{"formula": "BC* dissociation into B* and C* on Mo(110)", "xc": "optB88-vdW//rev-vdW-DF2", "remark": "the same calculation in rev-vdW-DF2 missed its lab check", "activation energy (Ea) relative to the adsorbed reactant state [eV]": 1.29}
{"formula": "reaction Rh(acac)(CO)* → Rh(acac)* + CO* on Rh(111)", "case": "acac: acetylacetonate", "xc": "rev-vdW-DF2", "remark": "this method missed its lab check", "activation energy (Ea) relative to the adsorbed reactant state [eV]": 0.53}
{"formula": "reaction Ru(CH2CHCHCH)(PhEt)* → Ru(PhEt)* + CH2CHCHCH* on Ru(10-15)", "case": "PhEt: ethylbenzene", "xc": "rev-vdW-DF2", "remark": "this method missed its lab check", "activation energy (Ea) relative to the adsorbed reactant state [eV]": 0.42}
{"formula": "the reaction CH2NC* → CH2* + CN* on Ni/Si-terminated NiSi(111)", "xc": "RPBE//rev-vdW-DF2", "remark": "the surface itself rearranges", "activation energy (Ea) relative to the adsorbed reactant state [eV]": 1.52}
{"formula": "the reaction Al(CH3CH(CH2)CH3)Br2* → AlBr2* + CH3CH(CH2)CH3* on Al/Sc-terminated Al3Sc(111)", "xc": "r²SCAN+rVV10//rev-vdW-DF2", "remark": "the same calculation in rev-vdW-DF2 missed its lab check", "activation energy (Ea) relative to the adsorbed reactant state [eV]": 1.06, "apparent activation energy relative to the gas-phase reactant [eV]": -1.09}
{"formula": "N(CH3)2* → CH3NCH2* + H* on the Si-terminated (10-11) surface of hexagonal MoSi2", "xc": "RPBE//rev-vdW-DF2", "activation energy (Ea) relative to the adsorbed reactant state [eV]": 1.12}
{"formula": "the reaction SiCl2N(CH3)2* → SiClN(CH3)2* + Cl* on Si/Ti-terminated C54-TiSi2(131) (axes a < b < c)", "xc": "rev-vdW-DF2", "remark": "this method missed its lab check; a reactant or product has no intact minimum", "activation energy (Ea) relative to the adsorbed reactant state [eV]": 0.02}